DFT results

With LAK on r²SCAN geometries, we obtain for Zr-doped MgZnO2 (Pmc2₁) with 3.12% of the Mg sites replaced by Zr (6.6×10²⁰ cm⁻³) (ordered alloy, periodic array of neutral dopants, at the undoped r2SCAN lattice, no spin-orbit coupling) (remark: not checked against measurements) a first moment of the second-lowest Zr d-derived conduction-band level, measured from the VBM of 5.64 eV, an onset of the second-lowest Zr d-derived conduction-band level above the VBM of 5.43 eV, a top of the second-lowest Zr d-derived conduction-band level, measured from the valence band maximum of 6.35 eV, a filling of the second-lowest Zr d level in the conduction band of 0.0 % and an on-site Zr contribution to the second-lowest Zr d state in the conduction band of 40 %.